First-principles data

CCO(ads) → CO(ads) + C(ads) on Mo(321) | r2SCAN+rVV10//rev-vdW-DF2 (remark: the same calculation in rev-vdW-DF2 missed its lab check) | energy barrier for the surface reaction from the adsorbed initial state 0.98 eV
decomposition of adsorbed RuCl(CO)2 to adsorbed RuCl(CO) and adsorbed CO on the Ru(0001) surface | RPBE//rev-vdW-DF2 | energy barrier for the surface reaction from the adsorbed initial state 0.14 eV